| Compound | Symmetry | Functional | Remark | Elastic Debye temperature [K] |
|---|---|---|---|---|
| TiSiC<sub>2</sub> | P3m1 | PBE | - | 687.3 |
| In<sub>2</sub>AlGaSb<sub>4</sub> | Pm | PBEsol | doubtful | 217.8 |
| CdMnO2 | Cm | PET-OMat-S (machine-learned potential) | - | 277.7 |
| Al2InGaO6 | R3 | PBEsol | - | 677.0 |
| In<sub>3</sub>P<sub>2</sub>As | Imm2 | PET-OMAD-S (machine-learned potential) | - | 269.1 |
| PbSi<sub>5</sub>C<sub>6</sub> | Cm | PET-MAD-S 1.6 (machine-learned potential) | - | 782.7 |
| ZnCdGeSiO6 | R3 | PBEsol | - | 476.8 |
| HfZrSiGeO<sub>8</sub> | I-4m2 | MACE-MPA-0+D3(BJ) (machine-learned potential) | - | 564.0 |
| Ca6Ge2SO | Fm-3m | SevenNet-0 (machine-learned potential) | - | 323.6 |
| MgTa<sub>2</sub>O<sub>6</sub> (magnesium ditantalate) | Amm2 | r²SCAN | - | 243.2 |
| ordered Cd<sub>0.25</sub>Hg<sub>0.75</sub>Te | P-43m | PET-OMAD-S (machine-learned potential) | - | 118.7 |
| ordered NaBr<sub>0.5</sub>Cl<sub>0.5</sub> | P4/mmm | SevenNet-l3i5 (machine-learned potential) | - | 236.5 |
| Cd4S3Te | Pmm2 | Stillinger-Weber (force field) | - | 281.0 |
| HfTiN2 | P4/mmm | LDA | - | 652.8 |
| Sr<sub>4</sub>In<sub>2</sub>PN | Amm2 | PBE | - | 195.6 |
| NbMoS<sub>4</sub> | Pmn2<sub>1</sub> | PET-MAD-S 1.6 (machine-learned potential) | - | 469.9 |